Formula & Symmetry & Functional & Reciprocal of the direction-averaged inverse hole effective mass [mₑ] \\
\hline
PdCaTe & No. 216 & LAK & 0.144 \\
SnSc2CaO6 & No. 146 & DFT-LDA & 2.813 \\